With DFT (PBEsol), we obtain for Cu3Te2 [R32] a Drude plasma energy (mean over directions) of 3.540 eV, a Drude plasma energy (in the basal plane) of 3.746 eV, a Drude plasma energy (along c) of 3.087 eV, a resistivity times mean free path, ρλ (mean over directions) of 15.32 10⁻¹⁶ Ω m², a resistivity times mean free path, ρλ (in the basal plane) of 14.01 10⁻¹⁶ Ω m² and a resistivity times mean free path, ρλ (along c) of 18.89 10⁻¹⁶ Ω m².